crystal; case; theory; remark; length of the new Si-O bond in the product [Å]; length of the new H-O bond in the product [Å]
a-SiO2 (4.1 OH/nm²); reaction O-H* + Si(NCO)4 → O-Si(NCO)3* + HNCO, 1.45 nm² cell; r2SCAN+rVV10; "one patch of a glass that a learned potential made; the slab has a lower form"; 1.62; 0.96